Task: estimate the HSE result for HfScRb₂O₃N (Pmm2).
Answer: calculated band gap 3.80 eV

Q: What does HSE give for CsLuSi4Te10 (I-4)?
A: The calculated band gap is 2.40 eV.